WC run on orthorhombic NbW (100) surface (Cmmm, No. 65), 11.2 Å thick film finished: surface energy = 3.78 J/m²
PBEsol run on Na2Mg2SbP (Cm) finished: formation energy = -0.38 eV per atom
HSE06 run on orthorhombic ordered Sn0.5Ge0.5O2 (Cmmm, No. 65) finished: calculated band gap = 2.40 eV
PBEsol run on trigonal InAl2P2As (P3m1, No. 156) finished: hole mass (harmonic mean over directions) = 0.224 m_e, shear modulus (Hill average) = 37.65 GPa, Young's modulus (Hill average) = 96.61 GPa, elastic constant C11 = 130.9 GPa, elastic constant C12 = 48.30 GPa
PET-MAD-S 1.6 (machine-learned potential) run on orthorhombic ScZr3Si4 (Imm2, No. 44) finished: bulk modulus = 122 GPa
r2SCAN run on monoclinic ordered AlSb0.25P0.25As0.5 (Pm, No. 6), As_P× defect, vs. pure elements, 32 atoms/cell finished: formation energy = 0.10 eV
HSE06 run on AlBAs2 (R3m), (11-20) surface, 5.5 Å film finished: calculated smallest direct gap = 1.169 eV
PBEsol run on trigonal TiSiO4 (P321, No. 150) finished: volume = 19.0 Å³ per atom
PBEsol run on rhombohedral ordered AlP0.5As0.5 (R3m, No. 160), P_i× defect, -1% biaxial strain in the (0001) plane (cubic {111}), 28-atom supercell (remark: doubtful: the moment doesn't fit the electron count, so bands are partly filled on this k-mesh) finished: calculated widest gap near the Fermi level = 0.608 eV, calculated gap between filled and empty levels = 0.000 eV
PBEsol run on B1 ZrC (001) surface, 18.7 Å thick film finished: work function = 4.13 eV [lab value: ZrC (Fm-3m): work function 3.8 eV]
rev-vdW-DF2 run on hexagonal NbMoSe4 (P-6m2, No. 187) finished: lattice constant a = 3.386 Å, lattice constant c = 12.73 Å
PET-OMat-S (machine-learned potential) run on hexagonal TaWN2 (P-6m2, No. 187) finished: volume = 10.7 Å³ per atom